First-principles data

HSE06 on r2SCAN geometries gives an In atom (bonded to 6 O at 2.09 to 2.37 Å) in InGaZnO4 (amorphous) (quenched, defect-free, sample ID 4) (remark: such values missed their lab check, which had only other elements; a learned potential made the glass) a QCC C_Q for In-115 of 242 MHz.